Al3AuO6 [P-1]; r²SCAN (remark: doubtful: it includes the strain energy of another functional's geometry); heat of formation -2.47 eV/atom
barium gallium germanide (Ba<sub>3</sub>Ga<sub>2</sub>Ge<sub>2</sub>) [Immm, No. 71]; MACE-MPA-0 (machine-learned potential) (remark: without LO-TO splitting); maximum zone-center phonon frequency (no LO-TO splitting) 179 cm-1
manganese titanium bromide (MnTiBr<sub>6</sub>) [R-3, No. 148]; GGA-PBEsol (remark: without LO-TO splitting); maximum zone-center phonon frequency (no LO-TO splitting) 231 cm-1
Bi<sub>2</sub>TeO<sub>6</sub> [Cmce, No. 64], -1% (100) biaxial strain; GAM; atomic volume 13.9 Å³/atom
SrMgCu<sub>4</sub>Sn<sub>2</sub> intermetallic [R-3m, No. 166]; SevenNet-l3i5 (machine-learned potential); atomic volume 19.1 Å³/atom
ScAuAl intermetallic [P-62c, No. 190], +1.6% (10-10) biaxial strain, out-of-plane dimension fixed; r²SCAN; mean density of states in a window of roughly ±0.4 eV centred on E<sub>F</sub> 0.451 states/eV per atom; average in-plane stress (tensile positive) 3.863 GPa
Ba2SrAl2SnO9 [P-3m1], +2.25% biaxial strain in the (0001) plane; GGA-PBEsol (remark: doubtful: the average over energy may be far from the value at the Fermi level itself, and can even change the other way); mean density of states in a window of roughly ±0.4 eV centred on E<sub>F</sub> 0.681 states/eV per atom
Fe3PtPdNi7 [Pmmm]; r²SCAN; distance from palladium to the furthest atom in its first coordination sphere 2.661 Å